DFT results

| Compound | Space group | Case | Theory | Four-phonon contribution to the total scattering rate of heat-carrying phonons at 300 K (BTE, r2SCAN+U) [%] | Mean free path at which the normalized cumulative κph reaches 0.5 at 300 K in r²SCAN+U BTE calculations [nm] | Increase in κL for isotopically pure versus natural material at 300 K in r2SCAN+U [%] |
|---|---|---|---|---|---|---|
| NiPd3O4 | Pmna | temperature: 300 | r2SCAN+U | 14.0 | 127.8 | 7.8 |